DFT results

r2SCAN+SOC predicts that a substitutional Rh impurity at the Si site (Rh_Si) (6-fold site) in Pt2Si3 (P6_3/mmc, No. 194) (16.7% Rh-doped) has a density of states within about 0.4 eV of the Fermi energy of 0.374 states/eV per atom.
v2-sregTM predicts that Mg3Au2In (P4/mmm) has a density of states within about 0.2 eV of the Fermi energy of 0.338 states/eV per atom.